DFT results

Mg2SnS4 (Pnma) | r2SCAN meta-GGA | clamped-ion dielectric permittivity ε(∞) 5.08 | ionic dielectric constant 5.13 | n 2.25 | double refraction 0.195 | electronic zero-frequency reflectivity R(0) 0.149 | optical polarizability 21.1 Å³ per formula unit
Sr2PbO4 (Pbam) | r2SCAN meta-GGA | clamped-ion dielectric permittivity ε(∞) 4.25 | ionic dielectric constant 9.32 | n 2.06 | double refraction 0.127 | electronic zero-frequency reflectivity R(0) 0.120 | optical polarizability 13.6 Å³ per formula unit
W2MoTe6 (P-6m2) | HSE06 hybrid DFT | clamped-ion dielectric permittivity ε(∞) 13.3 | n 3.64 | double refraction 1.522 | electronic zero-frequency reflectivity R(0) 0.324 | optical polarizability 45.8 Å³ per formula unit
PdS2O7 (P21/c) | r2SCAN and HSE06 | clamped-ion dielectric permittivity ε(∞) 2.91 | ionic dielectric constant 3.01 | n 1.71 | double refraction 0.018 | electronic zero-frequency reflectivity R(0) 0.068 | optical polarizability 12.3 Å³ per formula unit
Ag3NbTe4 (P-43m) | r2SCAN and r2SCAN+rVV10 | clamped-ion dielectric permittivity ε(∞) 7.21 | ionic dielectric constant 0.53 | n 2.69 | double refraction 0.000 | electronic zero-frequency reflectivity R(0) 0.209 | optical polarizability 41.0 Å³ per formula unit
TlMgPO4·6H2O (Pmn21) | r2SCAN and r2SCAN+rVV10 (remark: has imaginary modes) | clamped-ion dielectric permittivity ε(∞) 2.57 | n 1.60 | double refraction 0.009 | electronic zero-frequency reflectivity R(0) 0.054 | optical polarizability 18.8 Å³ per formula unit | highest polar LO phonon frequency 3522 cm^-1
C4H14F5N2Sc (Ibam) | r2SCAN and r2SCAN+rVV10 | clamped-ion dielectric permittivity ε(∞) 2.30 | ionic dielectric constant 3.66 | n 1.52 | double refraction 0.018 | electronic zero-frequency reflectivity R(0) 0.042 | optical polarizability 15.3 Å³ per formula unit
Ba8ZrTi7O24 (I4mm) | HSE06 hybrid DFT | clamped-ion dielectric permittivity ε(∞) 4.92 | n 2.22 | double refraction 0.079 | electronic zero-frequency reflectivity R(0) 0.143 | optical polarizability 71.3 Å³ per formula unit
Sn3O4 (P21/c) | HSE06 hybrid DFT | clamped-ion dielectric permittivity ε(∞) 5.37 | n 2.32 | double refraction 0.133 | electronic zero-frequency reflectivity R(0) 0.158 | optical polarizability 16.0 Å³ per formula unit
CsCuO2 (Cmcm) | HSE06 hybrid DFT | clamped-ion dielectric permittivity ε(∞) 3.47 | n 1.86 | double refraction 0.728 | electronic zero-frequency reflectivity R(0) 0.091 | optical polarizability 9.46 Å³ per formula unit
AcBr3 (P63/m) | r2SCAN and r2SCAN+rVV10 | clamped-ion dielectric permittivity ε(∞) 3.76 | ionic dielectric constant 4.35 | n 1.94 | double refraction 0.068 | electronic zero-frequency reflectivity R(0) 0.102 | optical polarizability 15.2 Å³ per formula unit
Ni2V2O7 (P21/c) | r2SCAN+U and HSE06 | clamped-ion dielectric permittivity ε(∞) 4.45 | ionic dielectric constant 3.94 | n 2.11 | double refraction 0.124 | electronic zero-frequency reflectivity R(0) 0.127 | optical polarizability 16.0 Å³ per formula unit